Simulation summary

According to LDA on r2SCAN+rVV10 geometries, free-standing SnO2 in the rutile structure (P42/mnm, (110) slab, thickness = 6 cation layers) (2×1 cell, bare, doped with 2 In for Sn and 1 O vacancy per 43 Å² cell, dopants in the middle layers) (remark: not checked against measurements) has a solution energy (taking up bixbyite In2O3 and giving off rutile SnO2) of 1.128 eV per In and an unsigned change in vacuum-level step relative to the undoped film of 0.01 eV.
According to one-shot HSE06 on r2SCAN+rVV10 orbitals and geometries, a freestanding (001)-oriented Hf0.5Zr0.5O2 thin film 6 cation layers thick, cut from the ferroelectric orthorhombic Pca2_1 phase (polar axis c, Hf and Zr in alternate planes, 1×2 cell, with 2 × (OH⁻ added on the positive face and H⁺ added on the negative face), doped with 2 In for Hf and 1 O vacancy per 53 Å² cell, dopants in the outermost cation layer at the polarization's positive face) (remark: not checked against measurements; includes a lasting rearrangement of the host) has a doping energy per In atom, bixbyite In2O3 source and m-HfO2 sink of -0.007 eV per In.
At the r2SCAN+rVV10 level, a free-standing (001) film of 6 cation layers cut from monoclinic (P21/c) ZrO2 (2×1 cell, bare, doped with 2 In for Zr and 1 O vacancy per 54 Å² cell, dopants in the outermost cation layer) (remark: not checked against measurements) shows a doping energy per In atom, bixbyite In2O3 source and m-ZrO2 sink of 0.127 eV per In and a change in the vacuum level difference across the slab relative to the undoped slab (surface closer to the dopants minus surface farther away) of -0.55 eV.